Calculated properties

With LDA, we obtain for L10 TiGa a calculated E_gap of 0.00 eV.